Simulation summary

Calculations on Sn₇Ge₆Pb₂Si (space group Pm, #6) with DFT-HSE06 yield an electronic DOS in a window of about ±0.4 eV centered on the Fermi energy of 0.051 states/eV per atom and an energy of mixing ΔE_mix (reference states: Sn₇Ge₆Si₃ and Sn₇Ge₆Pb₃, both in space group Pm) of 10.85 meV/atom.

With DFT-PBEsol, we obtain for Cs2Ag2TiS4 (space group C222) a formation enthalpy of -1.06 eV per atom.

Calculations on monoclinic Cu₂SiS₃ (space group Cc, #9) with DFT-r2SCAN (remark: without LO-TO splitting) yield a highest Γ-point phonon frequency of 553 cm-1.

Calculations on Y₂CoGe (space group Amm2, #38) with DFT-HSE06 yield an electronic DOS in a window of about ±0.2 eV centered on the Fermi energy of 0.533 states/eV per atom and a mean magnitude of the group velocity on the Fermi surface of 3.116 10⁵ m/s.